Calculated properties

r2SCAN+D4 run on C2H6Hg2O6S2 (C2/c), at 6 GPa finished: calculated smallest valence-to-conduction band gap at the same k-point = 3.354 eV